Calculated properties

Task: estimate the r²SCAN+rVV10 result for triclinic Ag2 S1 Se3 Si1 Sr1 (space group P1).
Answer: specific heat c_v at 298 K 0.310 J g⁻¹ K⁻¹

Q: What does r²SCAN with spin–orbit coupling give for electron transport in tetragonal Ba1 F4 Sn1 (space group P4/nmm)?
A: The 300 K Seebeck coefficient when doped to 1e+18 carriers per cubic centimeter is -568 uV/K, the 300 K Seebeck coefficient when doped to 1e+19 carriers per cubic centimeter is -369 uV/K, the 300 K Seebeck coefficient when doped to 1e+20 carriers per cubic centimeter is -174 uV/K and the 300 K Seebeck coefficient when doped to 1e+21 carriers per cubic centimeter is -29 uV/K.

Task: estimate the r²SCAN result for tetragonal Ba3 Lu2 O6 (space group I4/mmm).
Answer: percent a-axis strain at 1% volumetric strain 0.29 and axial strain ε_c (%) at a volume strain of 1% 0.41

Task: estimate the r²SCAN and r²SCAN+rVV10 result for Ba3YInS6 (space group R-3c).
Answer: ω_LO,max 313 cm^-1

Task: estimate the HSE06 with spin–orbit coupling result for electrons in Sr3Al2MoO9 (space group P-3m1).
Answer: 900 K Seebeck coefficient when doped to 1e+18 carriers per cubic centimeter -820 uV/K, 900 K Seebeck coefficient when doped to 1e+19 carriers per cubic centimeter -622 uV/K, 900 K Seebeck coefficient when doped to 1e+20 carriers per cubic centimeter -423 uV/K and 900 K Seebeck coefficient when doped to 1e+21 carriers per cubic centimeter -227 uV/K

Task: estimate the r²SCAN result for orthorhombic Cu1 Ga2 Sc1 (space group Cmcm).
Answer: plasma energy ħω_p along a 4.0 eV, Drude plasma frequency along b 4.7 eV and plasma energy along the c axis 3.8 eV

Q: What does HSE06 with spin–orbit coupling give for electron transport in cubic La2 O7 Pt2 (space group Fd3̄m)?
A: The peak τ-scaled power factor σS²/τ at room temperature is 7.6 ×10¹⁰ W/(m K² s), the peak τ-scaled power factor σS²/τ at 600 K is 20 ×10¹⁰ W/(m K² s) and the peak τ-scaled power factor σS²/τ at 900 K is 33 ×10¹⁰ W/(m K² s).

Task: estimate the r²SCAN result for cubic O6 Sc1 Y3 (space group Ia3̄) (at 300 K).
Answer: cubic anharmonic force as a percentage of the harmonic force at classical thermal displacements 14, percent of heat-carrying phonon scattering due to four-phonon processes 2 and wave-like tunneling share of κ_L in percent 8